DFT results

| formula | case | method | average nearest-neighbor distance [Å] | min. Sr–1NN distance [Å] | distance from Sr to its farthest first-shell neighbor [Å] |
|---|---|---|---|---|---|
| tausonite (SrTiO3) | +2.25% shear strain between [110] and [001] | PBEsol | 2.105 | 2.733 | 2.777 |